First-principles data

Task: estimate the DFT-PBEsol result for a neutral O vacancy (site 2 of 5) in Lu2GeSiO7 (Cm) (33-atom cell, from the pure elements).
Answer: formation enthalpy 5.95 eV

Task: estimate the PET-MAD-S 1.6 (machine-learned potential) result for a neutral vacancy on the carbon sublattice (site 2 of 4) in HfTa5C6 (#123) (48-atom cell, from the pure elements).
Answer: formation enthalpy 0.87 eV

Q: What does PET-OMAD-S (machine-learned potential) give for a neutral Al-on-Rh antisite (site 3 of 5) in Rh14CuAl (P4/mmm) (32-atom cell, from the pure elements)?
A: The formation enthalpy is -1.60 eV.

Q: What does DFT-PBEsol give for a neutral Al interstitial in Ga2Al (P4/mmm) (54-atom cell, Ga-rich)?
A: The formation enthalpy is 0.35 eV.

Q: What does r2SCAN+D3(BJ)+SOC give for a neutral Ga interstitial in InGa2As3 (P-4m2) (24-atom cell, from the pure elements) (remark: doubtful: it includes the strain energy of another functional's geometry)?
A: The formation enthalpy is 2.78 eV.

Task: estimate the DFT (LDA) result for a neutral vacancy on the carbon sublattice (next to 1 Nb and 5 Ta) in ordered Ta1.5Nb0.5VC3 (#99) (48-atom cell, from the pure elements) (remark: doubtful: it includes the strain energy of another functional's geometry).
Answer: formation enthalpy 0.75 eV

Q: What does HSE06+D3(BJ) give for a neutral vacancy on the bromine sublattice in Sr2TeBr2 (#164) (30-atom cell, from the pure elements) (remark: doubtful: it includes the strain energy of another functional's geometry)?
A: The formation enthalpy is 4.53 eV.

Q: What does DFT (LDA) give for a neutral In vacancy (site 1 of 4) in In4Ga3AlAs8 (Pm) (32-atom cell, from the pure elements) (remark: doubtful: it includes the strain energy of another functional's geometry)?
A: The formation enthalpy is 3.40 eV.

Q: What does DFT-HSE06 give for a neutral vacancy on the zinc sublattice (next to 6 Ag, 2 Al and 4 Zn) in Ag3Zn4Al2 (#12) (36-atom cell, from the pure elements) (remark: doubtful: it includes the strain energy of another functional's geometry)?
A: The formation enthalpy is 0.14 eV.

Task: estimate the optPBE-vdW result for a neutral vacancy on the selenium sublattice (site 2 of 3) in ordered CdS0.5Se0.5 (#6) (24-atom cell, from the pure elements) (remark: doubtful: it includes the strain energy of another functional's geometry).
Answer: formation enthalpy 2.08 eV

Q: What does GAM give for a neutral vacancy on the antimony sublattice in Ca4Sb2S (#122) (28-atom cell, from the pure elements)?
A: The formation enthalpy is 2.35 eV.

Q: What does DFT-HSE06 give for a neutral germanium-on-magnesium antisite (14-fold site) in ordered MgRh2Sn0.5Ge0.5 (#123) (32-atom cell, from the pure elements) (remark: doubtful: it includes the strain energy of another functional's geometry)?
A: The formation enthalpy is 1.68 eV.

Task: estimate the DFT-r2SCAN result for a neutral sulfur-on-selenium antisite in Y8CSe3S4 (#166) (32-atom cell, from the pure elements).
Answer: formation enthalpy -0.57 eV

Task: estimate the DFT-PBEsol result for a neutral uranium-on-bismuth antisite in UBiTe (#129) (24-atom cell, from the pure elements).
Answer: formation enthalpy 1.10 eV

Task: estimate the vdW-DF2 result for a neutral vacancy on the germanium sublattice (site 5 of 9) in ordered Sn0.0625Ge0.5625Si0.375 (#160) (48-atom cell, from the pure elements) (remark: doubtful: it includes the strain energy of another functional's geometry).
Answer: formation enthalpy 1.03 eV

Task: estimate the SOGGA result for a neutral In-on-Cu antisite (site 1 of 4) in Cu8In3Sn (P3m1) (36-atom cell, from the pure elements) (remark: doubtful: it includes the strain energy of another functional's geometry).
Answer: formation enthalpy 0.64 eV

Q: What does PBEsol+D3(BJ) give for a neutral indium-on-gallium antisite in ordered In1.5Ga0.5NAs (#8) (48-atom cell, from the pure elements) (remark: doubtful: it includes the strain energy of another functional's geometry)?
A: The formation enthalpy is 0.50 eV.

Q: What does r2SCAN+D3(BJ)-ATM give for a neutral platinum-on-silver antisite (site 2 of 7) in PtPdAg14 (#38) (32-atom cell, from the pure elements) (remark: doubtful: it includes the strain energy of another functional's geometry)?
A: The formation enthalpy is -0.16 eV.

Q: What does DFT-r2SCAN give for a neutral antimony-on-palladium antisite (11-fold site) in BaPd6Sb4 (#187) (33-atom cell, from the pure elements)?
A: The formation enthalpy is 1.74 eV.

Q: What does DFT (LDA) give for a neutral copper-on-palladium antisite (next to 2 Cu, 3 In and 7 Pd) in Pd4CuIn (#12) (36-atom cell, from the pure elements) (remark: doubtful: it includes the strain energy of another functional's geometry)?
A: The formation enthalpy is 0.41 eV.

Q: What does r2SCAN+rVV10+SOC give for a neutral gallium-on-antimony antisite (next to 4 Ga) in ordered In0.25Ga0.75Sb (#25) (32-atom cell, from the pure elements) (remark: doubtful: it includes the strain energy of another functional's geometry)?
A: The formation enthalpy is 1.35 eV.

Task: estimate the DFT-HSE06 result for neutral hydrogen in an interstitial position in RbBeCl3 (#36) (30-atom cell, from the pure elements) (remark: doubtful: it includes the strain energy of another functional's geometry).
Answer: formation enthalpy 2.45 eV

Q: What does DFT (LDA) give for a neutral copper-on-titanium antisite in TiNi2CuAl2 (#38) (24-atom cell, from the pure elements) (remark: doubtful: it includes the strain energy of another functional's geometry)?
A: The formation enthalpy is 0.46 eV.

Q: What does DFT-PBEsol give for a neutral vacancy on the bismuth sublattice in ZrBi (#198) (32-atom cell, Zr-rich)?
A: The formation enthalpy is 2.05 eV.

Task: estimate the DFT-PBEsol result for a neutral Zn vacancy (6-fold site) in La3Ag5Zn6 (C2/m) (28-atom cell, from the pure elements).
Answer: formation enthalpy 0.91 eV

Q: What does DFT-r2SCAN give for a neutral vacancy on the aluminum sublattice in SrMgIn2Al (#119) (25-atom cell, from the pure elements)?
A: The formation enthalpy is 1.43 eV.

Q: What does DFT-HSE06 give for a neutral vacancy on the palladium sublattice (site 2 of 3) in Pd3NiSi4 (#6) (32-atom cell, from the pure elements) (remark: doubtful: it includes the strain energy of another functional's geometry)?
A: The formation enthalpy is 2.77 eV.

Task: estimate the r2SCAN+rVV10 result for a neutral vacancy on the molybdenum sublattice (next to 7 Nb and 1 Ti) in TiNb5Mo6 (#71) (24-atom cell, from the pure elements).
Answer: formation enthalpy 3.09 eV

Task: estimate the r2SCAN-L result for a neutral vacancy on the gold sublattice (site 1 of 4) in Au4In3Sb3 (#156) (30-atom cell, from the pure elements) (remark: doubtful: it includes the strain energy of another functional's geometry).
Answer: formation enthalpy 0.33 eV

Task: estimate the MACE-MPA-0 (machine-learned potential) result for a neutral vacancy on the aluminum sublattice (next to 6 Al and 8 Sc) in Sc4IrAl3 (#47) (32-atom cell, from the pure elements).
Answer: formation enthalpy 1.60 eV

Q: What does DFT (LDA) give for a neutral silver-on-lanthanum antisite (14-fold site) in La5Ag2In (#140) (32-atom cell, from the pure elements) (remark: doubtful: it includes the strain energy of another functional's geometry)?
A: The formation enthalpy is 0.30 eV.

Q: What does DFT-PBEsol give for a neutral Zr vacancy (site 3 of 4) in Zr8Ga4CN3 (P-3m1) (48-atom cell, from the pure elements)?
A: The formation enthalpy is 3.84 eV.